Task: estimate the HSE06 result for tantalum at an interstitial site in cubic boron nitride (remark: a lower state may be missing; not converged with the cell's size; spin-orbit coupling matters here, and is left out; less sure for a partly filled d or f shell; the host's gap may be too narrow; the guest may have taken a host atom's site; this method missed its lab check).
Answer: (+1/0) thermodynamic transition level above the valence band edge 3.57 eV, (+1/0) thermodynamic transition level below the conduction band edge 2.22 eV, (0/-1) thermodynamic transition level above the valence band edge 5.40 eV and (0/-1) thermodynamic transition level below the conduction band edge 0.39 eV